DFT results

Calculations on cubic TaAg3 in Fm-3m with DFT (PBEsol) yield a B0 of 162 GPa.

With MACE-MPA-0 (machine-learned potential), we obtain for Cu2MnGa in Fm-3m a B0 of 113 GPa.

With SevenNet-l3i5 (machine-learned potential), we obtain for TiCo3 in Pm-3m (on the lattice of ZrCo3) a B0 of 138 GPa.

With SevenNet-l3i5 (machine-learned potential), we obtain for trigonal Zr3CrIn2C2 in P3m1 a B0 of 116 GPa.

Calculations on tetragonal Li4ZrS4 in I-42m with WC yield a B0 of 24 GPa.

Calculations on tetragonal LaCoSb in I41md with DFT (PBEsol) yield a B0 of 95 GPa.

Calculations on rhombohedral RuNi2Si4 in R-3m with DFT (PBEsol) yield a B0 of 180 GPa.

With MACE-MPA-0 (machine-learned potential), we obtain for monoclinic In2MnSn2S6 in C2/m a B0 of 43 GPa.

With PET-OMAD-S (machine-learned potential), we obtain for monoclinic Cd6SSe2Te3 in Pm a B0 of 46 GPa.

Calculations on LuCr2AlO6 in R3 with MACE-MPA-0+D3(BJ) (machine-learned potential) yield a B0 of 211 GPa.

With DFT (PBEsol), we obtain for trigonal Zr6C in P-31m a B0 of 107 GPa.

With DFT (PBEsol), we obtain for orthorhombic V5Tl in Cmmm a B0 of 174 GPa.

Calculations on B4AlP3As2 in Imm2 with GFN1-xTB (tight binding) yield a B0 of 130 GPa.

Calculations on trigonal In6NP4As in P3m1 with BEEF-vdW yield a B0 of 58 GPa.

With PET-OMAD-S (machine-learned potential), we obtain for rhombohedral Nb3WO6 in R3 a B0 of 248 GPa.

With DFT (PBEsol), we obtain for cubic Ca8Pd in Fm-3m a B0 of 20 GPa.

With DFT (PBEsol), we obtain for tetragonal Fe2NiPd in P4/mmm a B0 of 203 GPa.

With r2SCAN meta-GGA, we obtain for tetragonal LaIr2Al2 in I4/mmm a B0 of 119 GPa.

With PET-MAD-S 1.6 (machine-learned potential), we obtain for tetragonal MgCdSe2 in I-42d a B0 of 48 GPa.

With MACE-MPA-0 (machine-learned potential), we obtain for rhombohedral Hf2TlN in R3m a B0 of 130 GPa.

Calculations on monoclinic La8P2Te4SeS in C2/m with PET-OMat-S (machine-learned potential) yield a B0 of 60 GPa.

With DFT (PBEsol), we obtain for NaLiNb2Te4 in P-3m1 (on the lattice of NaLiNb2Se4) a B0 of 137 GPa.

With PET-OMat-S (machine-learned potential), we obtain for NiAuAg4 in P4/mmm a B0 of 79 GPa.

With PET-OMat-S (machine-learned potential), we obtain for monoclinic Hf8Co4As3P in Cm a B0 of 149 GPa.

Calculations on Ag6Pd in R-3 with GFN1-xTB (tight binding) yield a B0 of 117 GPa.

With PET-OMat-S (machine-learned potential), we obtain for orthorhombic WRuCoSi3 in Pmm2 a B0 of 184 GPa.

With MACE-MPA-0 (machine-learned potential), we obtain for tetragonal Fe5Co4Pt in P4/mmm a B0 of 206 GPa.

With DFT (PBEsol), we obtain for tetragonal La2Ni3MnGa4 in P-4m2 a B0 of 101 GPa.

Calculations on monoclinic CoNiAl2 in P21/m with DFT (PBEsol) yield a B0 of 162 GPa.

Calculations on tetragonal ScPt6Ga in P4/mmm with HSE06 hybrid DFT yield a B0 of 228 GPa.

Calculations on delafossite ScCuO2 in R-3m with DFT (PBEsol) yield a B0 of 148 GPa.

Calculations on Cd3Hg5Se4Te4 in R3m with PET-OMat-S (machine-learned potential) yield a B0 of 37 GPa.